Calculated properties

At the PET-OMAD-S (machine-learned potential) level, Zr8N8Te3Se (Imm2) shows a speed of sound (shear waves, polycrystal) of 3.185 km s⁻¹ and an elastic-constant Debye temperature TD of 419.7 K. According to PET-OMat-S (machine-learned potential), CaLi4AsP (P2/m) has a speed of sound (shear waves, polycrystal) of 3.852 km s⁻¹ and an elastic-constant Debye temperature TD of 487.8 K. According to HSE06, silver tetracyanoborate (P-43m, No. 215) (remark: doubtful: two programs disagree under PBEsol) has a speed of sound (shear waves, polycrystal) of 1.518 km s⁻¹ and an elastic-constant Debye temperature TD of 191.5 K. According to PBEsol, FeCoNi (P4/mmm, No. 123) has a speed of sound (shear waves, polycrystal) of 3.313 km s⁻¹ and an elastic-constant Debye temperature TD of 501.0 K. At the MACE-MPA-0 (machine-learned potential) level, Zr6ON3 (R3) shows a speed of sound (shear waves, polycrystal) of 3.712 km s⁻¹ and an elastic-constant Debye temperature TD of 504.0 K. According to EAM (force field), Fe12CoNiPt2 (I4/mmm, No. 139) has a speed of sound (shear waves, polycrystal) of 2.777 km s⁻¹ and an elastic-constant Debye temperature TD of 410.1 K. At the MACE-MPA-0 (machine-learned potential) level, Ta5VCrGa (Pmm2, No. 25) shows a speed of sound (shear waves, polycrystal) of 2.086 km s⁻¹ and an elastic-constant Debye temperature TD of 274.0 K. According to SevenNet-l3i5 (machine-learned potential), La2Pt2Ga3Ge3 (C2) has a speed of sound (shear waves, polycrystal) of 1.445 km s⁻¹ and an elastic-constant Debye temperature TD of 177.6 K. At the PET-OMat-S (machine-learned potential) level, ordered Hf0.5Zr0.5TiCN (C2/m, No. 12) shows a speed of sound (shear waves, polycrystal) of 4.557 km s⁻¹ and an elastic-constant Debye temperature TD of 671.4 K. According to MACE-MPA-0+D3(BJ) (machine-learned potential), ordered Ba0.5Sr1.5Cu2O3 (P1, No. 1) has a speed of sound (shear waves, polycrystal) of 2.048 km s⁻¹ and an elastic-constant Debye temperature TD of 256.8 K. At the PET-OMat-S (machine-learned potential) level, Mn7As3P (Amm2, No. 38) shows a speed of sound (shear waves, polycrystal) of 2.551 km s⁻¹ and an elastic-constant Debye temperature TD of 356.8 K. According to LDA, NbCo3NiAg (R3m, No. 160) has a speed of sound (shear waves, polycrystal) of 3.248 km s⁻¹ and an elastic-constant Debye temperature TD of 474.4 K. At the PET-OMAD-S (machine-learned potential) level, Ta5WAs6 (Amm2) shows a speed of sound (shear waves, polycrystal) of 2.383 km s⁻¹ and an elastic-constant Debye temperature TD of 311.9 K. According to PET-OMat-S (machine-learned potential), ordered Zr0.25Ti0.75TaGe (Amm2, No. 38) has a speed of sound (shear waves, polycrystal) of 2.104 km s⁻¹ and an elastic-constant Debye temperature TD of 270.8 K. According to PET-OMAD-S (machine-learned potential), Zr3Ta3SiGe2 (P-6, No. 174) has a speed of sound (shear waves, polycrystal) of 2.608 km s⁻¹ and an elastic-constant Debye temperature TD of 331.7 K. At the PBEsol level, Mn2PtNi9 (P-3m1, No. 164) shows a speed of sound (shear waves, polycrystal) of 3.097 km s⁻¹ and an elastic-constant Debye temperature TD of 460.9 K.